Simulation summary

Compound & Space group & Theory & Formation energy [eV/atom] \\
\hline
La2NBr2Cl & Ibam & DFT-r2SCAN & -2.35 \\